Computed values

TiFe4Zn (F-43m), neutral Fe-on-Zn antisite, 24-atom cell by r2SCAN+rVV10 (remark: doubtful) -> DOS within ~0.4 eV of EF 0.658 states/eV per atom, spin polarisation of the electronic states near the Fermi level -32.32 %, net magnetic moment of the simulation cell (spin only) 33.09 μB, maximum local spin moment 3.074 μB
YPtAu2 (I-4m2), neutral Au vacancy (site 2 of 2), 36-atom cell by r2SCAN+SOC -> DOS within ~0.4 eV of EF 0.342 states/eV per atom
AlSb4SnZr10 (C2, #5), Zr_Sb^0, 32-site supercell by DFT (r2SCAN) -> DOS within ~0.4 eV of EF 0.731 states/eV per atom
O4UY (I41/amd, #141), W_U, 1 of 4 replaced by DFT (r2SCAN) (remark: doubtful) -> DOS within ~0.4 eV of EF 0.396 states/eV per atom, spin polarisation of the electronic states near the Fermi level 98.96 %
Ir6RuV (P4/mmm, #123) by vdW-DF-cx -> DOS within ~0.4 eV of EF 0.936 states/eV per atom
Ag3Ba3CaPd3Sr2 (C2, #5) by HISS -> DOS within ~0.4 eV of EF 0.424 states/eV per atom, mixing enthalpy with respect to Amm2 BaSrPdAg and Amm2 BaCaPdAg 1.114 meV/atom
AlAu4Mg2Sc (R-3m, #166), Sc_Mg^0, 32-site supercell by DFT (r2SCAN) -> DOS within ~0.4 eV of EF 0.357 states/eV per atom
AuCo2Sc5 (Fmmm, #69), Cu_Au, 1 of 4 replaced by optPBE-vdW -> DOS within ~0.4 eV of EF 1.106 states/eV per atom
Ag13In3 (Amm2), neutral Ag vacancy (site 5 of 7), 32-atom cell by hybrid DFT (HSE06) -> DOS within ~0.4 eV of EF 0.236 states/eV per atom
MnPd9Ti2 (P4/mmm, #123) by r2SCAN+rVV10 -> DOS within ~0.4 eV of EF 0.521 states/eV per atom, spin polarisation of the electronic states near the Fermi level 4.66 %, maximum local spin moment 4.285 μB
C15 Co2Ti by DFT (LDA) (remark: doubtful: the result may owe much to the strain of another method's geometry) -> DOS within ~0.4 eV of EF 1.531 states/eV per atom
Au2Ti (I4/mmm, #139), Bi_Ti, 1 of 9 replaced by DFT (r2SCAN) -> DOS within ~0.4 eV of EF 0.497 states/eV per atom, spin polarisation of the electronic states near the Fermi level 39.52 %, net magnetic moment of the simulation cell (spin only) 4.79 μB, maximum local spin moment 0.622 μB
Fe5Co3Pt8 (Pm), Ga substituting for Fe (site 3 of 5), 1 in 10 by r2SCAN+rVV10 -> DOS within ~0.4 eV of EF 0.504 states/eV per atom, spin polarisation of the electronic states near the Fermi level -46.19 %, net magnetic moment of the simulation cell (spin only) 47.23 μB, maximum local spin moment 3.391 μB
SnGe3 (R-3m), neutral Sn-on-Ge antisite (site 3 of 3), 32-atom cell by DFT (PBEsol) -> DOS within ~0.4 eV of EF 0.097 states/eV per atom
CaLaAgSi3 (Fmmm) by HISS -> DOS within ~0.4 eV of EF 0.303 states/eV per atom
Cu2GeS3 (Imm2, #44), Mn_Ge, 1 of 5 replaced by r2SCAN+rVV10 -> DOS within ~0.4 eV of EF 0.274 states/eV per atom, spin polarisation of the electronic states near the Fermi level 28.20 %, net magnetic moment of the simulation cell (spin only) 3.717 μB, maximum local spin moment 3.996 μB
Cu4IrTa (F-43m, #216) by hybrid DFT (HSE06) -> DOS within ~0.4 eV of EF 0.155 states/eV per atom
Ag2Al5 (I4/mmm, #139), V_Al^0 (next to 8 Ag and 4 Al), 35-site supercell by DFT (PBEsol) (remark: doubtful) -> DOS within ~0.4 eV of EF 0.330 states/eV per atom
AsCrPd (P-62m, #189), P_As (next to 6 Cr and 3 Pd), P doping level: 11.1% by OFR2 -> DOS within ~0.4 eV of EF 0.361 states/eV per atom, spin polarisation of the electronic states near the Fermi level 8.38 %, net magnetic moment of the simulation cell (spin only) 27.32 μB, maximum local spin moment 3.051 μB
As2Ga2In5Sb5 (R3m, #160), Sb_In^0 (site 3 of 5), 42-site supercell by hybrid DFT (HSE06) -> DOS within ~0.4 eV of EF 0.075 states/eV per atom
MoSe6V2 (P-1, #2), Ta_Mo, 1 of 4 replaced by SOGGA -> DOS within ~0.4 eV of EF 0.494 states/eV per atom
ordered Sr0.25Ca0.75Au (P4/mmm, #123) by vdW-DF2 -> DOS within ~0.4 eV of EF 0.634 states/eV per atom
Bi2Rb2Sc2Se (I4/mmm, #139), V_Se^0, 35-site supercell by DFT (r2SCAN) -> DOS within ~0.4 eV of EF 0.303 states/eV per atom
MoSe6TaW (Cm, #8), Mo_Se^0 (site 3 of 6), 27-site supercell by DFT (LDA) -> DOS within ~0.4 eV of EF 0.332 states/eV per atom